Calculations on InSb in Immm, orthorhombic with DFT-LDA yield a density of states within about 0.4 eV of the Fermi level of 0.416 states/eV per atom.

With GW (G0W0@PBE), we obtain for zinc-blende AlP (+1.6% biaxial strain in (001), no Poisson relaxation) a computed smallest direct gap of 3.662 eV. As measured, unstrained AlP (F-43m) has a smallest direct gap of 3.6 eV (298 K, at zone centre).

Calculations on Li2WFe3O8 in Cc with r2SCAN meta-GGA yield a largest spin moment on one atom of 4.030 μB.

Calculations on Y₃AlO₆ in Cm, monoclinic (+2.4% (001) biaxial strain) with DFT (PBE) (remark: doubtful) yield a hole mass (harmonic mean over directions) of 3.346 m_e.